r2SCAN0 predicts that GdKTe$_2$ (No. 166) (+1.6% uniaxial strain along [0001], other dimensions held) has a net spin moment of 1.75 μB/atom.
hybrid DFT (HSE06) predicts that Co$_2$TaMg (No. 123) (+1.6% biaxial strain in the (001) plane) has a net spin moment of 0.53 μB/atom.
hybrid DFT (HSE06) predicts that FeIr2 (P-3m1) has a net spin moment of 1.15 μB/atom.
SCAN+rVV10 predicts that PdNO$_2$F$_6$ (No. 65) (at 1.5 GPa) has a net spin moment of 0.10 μB/atom.